First-principles data

FeSb2F12 (P-1)
functional: r2SCAN+U+rVV10
conduction-band effective mass 10° off the ac-plane normal: 0.72 m₀
conduction-band effective mass at 23° from [10−1]: 0.76 m₀
conduction-band effective mass at 10° from [101]: 0.79 m₀

AcNd2K3Te6 (No. 12)
functional: r2SCAN+rVV10
electron effective mass me* along the b direction: 0.43 m₀
effective electron mass at 5° to the a direction: 0.45 m₀
conduction-band effective mass at 5° from the normal to the (001) plane: 0.69 m₀

Ga(NO2)(NO3)4 (C2)
functional: r2SCAN+rVV10
electron effective mass me* along the b direction: 13 m₀

WMg2AgO6 (No. 1)
functional: r²SCAN
conduction-band effective mass at 13° from [101]: 1.3 m₀
conduction-band effective mass at 17° from [10−1]: 2.7 m₀
conduction-band effective mass 8° off the ac-plane normal: 9.3 m₀

CaRbPSe4 (No. 11)
functional: r2SCAN+rVV10
electron effective mass me* along the b direction: 0.45 m₀
conduction-band effective mass at 7° from the normal to the (001) plane: 0.82 m₀
effective electron mass at 7° to the a direction: 1.1 m₀

AgC4NH3I (P-1)
functional: r2SCAN+rVV10
electron mass in a direction 8° away from the perpendicular to the b–c plane: 2.5 m₀
conduction-band effective mass at 17° from [011]: 4.2 m₀
conduction-band effective mass at 7° from [01−1]: 35 m₀

lithium yttrium polyphosphate (No. 15)
functional: r²SCAN
electron mass in a direction 15° away from the perpendicular to the b–c plane: 0.53 m₀
electron effective mass me* along the b direction: 0.54 m₀
electron effective mass along a direction 15° from [001]: 0.59 m₀

USeBr (P-1)
functional: r2SCAN+rVV10
conduction-band effective mass at 11° from [1−10]: 1.2 m₀
conduction-band effective mass at 16° from [111]: 2.0 m₀
conduction-band effective mass at 27° from [11−1]: 2.7 m₀

ZrLu2O5 (No. 63)
functional: r²SCAN
electron effective mass me* along the b direction: 0.47 m₀
electron effective mass along c: 0.52 m₀
effective electron mass in the a direction: 0.54 m₀

Sr2UO5 (P21/c)
functional: r²SCAN
effective electron mass in the a direction: 12 m₀

CaZr4(PO4)6 (R-3)
functional: r²SCAN
mn* parallel to the (001) plane: 25 m₀
electron effective mass along c: 6.9 m₀

CaIrB2O6 (No. 148)
functional: r²SCAN
mn* parallel to the (001) plane: 6.8 m₀
electron effective mass along c: 13 m₀

InK3Se3 (No. 12)
functional: r2SCAN+rVV10
conduction-band effective mass at 20° from the normal to the (001) plane: 0.27 m₀
electron effective mass me* along the b direction: 0.31 m₀
conduction-band effective mass at 17° from [10−1]: 0.38 m₀

β-CuRbC2
functional: r²SCAN
mn* parallel to the (001) plane: 1.1 m₀
electron effective mass along c: 0.27 m₀

BaSc4Si5O17 (P21/m)
functional: r²SCAN
effective electron mass at 6° to the a direction: 2.7 m₀
conduction-band effective mass at 6° from the normal to the (001) plane: 5.3 m₀

NiTm2BaO5 (No. 71)
functional: r2SCAN+U
electron effective mass along c: 0.56 m₀
effective electron mass in the a direction: 0.76 m₀
electron effective mass me* along the b direction: 1.0 m₀